Computed values

Crystal, Case, Method, Remark, "log10(rate/s⁻¹) per free site, from the gas at 1 Torr and 150 °C", "log10(rate/s⁻¹) per free site, from the gas at 1 Torr and 250 °C", "log10(rate/s⁻¹) per free site, from the gas at 1 Torr and 350 °C", log10 of the rate constant (s⁻¹) from the adsorbed state at 150 °C, log10 of the rate constant (s⁻¹) from the adsorbed state at 250 °C, log10 of the rate constant (s⁻¹) from the adsorbed state at 350 °C
α-cristobalite SiO2(101) with 4.9 F per nm², "ligand transfer F* + HCOOH → HCOO* + HF, which hands HCOO to a top Si atom (originally bonded to 3 O and 1 F), 1.63 nm² cell", transition-state theory on ωB97M-V//r2SCAN+rVV10 with a CCSD(T) cluster correction, r2SCAN+rVV10 missed its lab check on barriers, -6.2, -4.9, -4.0, 0.1, 2.2, 3.6